First-principles data

We ran r2SCAN+D3(BJ) on Ta incorporated on the Mo sublattice (next to 3 S and 3 Se) in Mo2WS3Se3 (P3m1) (1 in 8) (remark: doubtful) and found that its calculated widest gap in the density of states around EF is 0.255 eV.
We ran DFT (PBEsol) on Ga2Os2LaC (P4/mmm) and found that its mean atomic volume is 15.8 A^3/atom.
When pseudobrookite-type iron dititanate is calculated with HISS, the total magnetic moment per atom is 0.50 μ_B/atom.
When an atomically thin sheet of Ni2TaTe2 (Pnma) (1 layer) is calculated with HSE12s, the calculated bandgap energy is 0.00 eV.
When Ti2CoNiPt4Al4 (Cm) is calculated with HSE06 hybrid DFT (remark: doubtful: the average over energy may be far from the value at the Fermi level itself, and can even change the other way), the DOS within ~0.4 eV of EF is 0.506 states/eV per atom.
We ran HISS on a neutral Al vacancy (next to 8 Al and 4 Cu) in IrCuAl6 (P4/mmm) (32-atom cell) and found that its DOS within ~0.4 eV of EF is 0.329 states/eV per atom.
We ran AM05 on the (001) surface of α-magnesium sesquicarbide (7.4 Å film) and found that its IP is 3.48 eV.
We ran DFT (PBEsol) on the (010) surface of MgZnTe2 (Pna21) (17.7 Å film) and found that its CBM depth below vacuum is 3.41 eV.
When Cd substituting for In (site 2 of 3) in ScIn6AlN8 (C2/m) (1 in 12) is calculated with PBE0 (remark: doubtful: the moment doesn't fit the electron count, so bands are partly filled on this k-mesh), the calculated widest gap in the density of states around EF is 1.235 eV, the calculated electronic gap between occupied and empty levels is 0.000 eV, the cell spin magnetic moment is 0.500 μB and the largest on-site spin moment is 0.120 μB.
When MoMg3N4 (C2/m) is calculated with SevenNet-l3i5+D3(BJ) (machine-learned potential), the mean atomic volume is 12.0 A^3/atom.
When a neutral Ir-on-V antisite in TaVMn2Ir2Al2 (P-4m2) (32-atom cell, from the pure elements) is calculated with vdW-DF-cx (remark: doubtful: it includes the strain energy of another functional's geometry), the defect formation enthalpy ΔHf is 1.61 eV.
We ran HSE06 hybrid DFT on the (100) surface of GaZn2AgO4 (I-42m) (4.8 Å film) and found that its calculated bandgap energy is 2.25 eV.
When the (10-11) surface of CuRh4 (R-3m) (9.2 Å film) is calculated with PET-OMAD-S (machine-learned potential), the specific surface energy is 2.48 J m-2.
When Ga incorporated on the Mg sublattice in La2MgO4 (Cmce) (1 in 4) is calculated with r2SCAN meta-GGA, the calculated widest gap in the density of states around EF is 2.841 eV and the calculated electronic gap between occupied and empty levels is 0.000 eV.
We ran rigid-ion Morse (force field) on calcium zirconate (R-3) and found that its G_VRH is 60.95 GPa, its Hill-averaged Young's modulus is 160.0 GPa, its elastic constant C11 is 252.3 GPa, its elastic constant C12 is 126.2 GPa, its elastic constant C13 is 96.37 GPa and its elastic constant C33 is 172.7 GPa. In experiments on CaZrO3 (Pnma), the Young's modulus is 180 GPa (ceramic).
When Hg6ZnCd5Se4Te8 (Fmm2) is calculated with r2SCAN meta-GGA, the ρ_calc is 6.721 g/cc, the average distance from each atom to its closest neighbor is 2.732 Å, the lattice parameter a is 9.066 Å, the b is 9.083 Å, the unit-cell edge length c is 38.01 Å and the mean interatomic distance between zinc and its 4 nearest neighbouring atoms is 2.582 Å.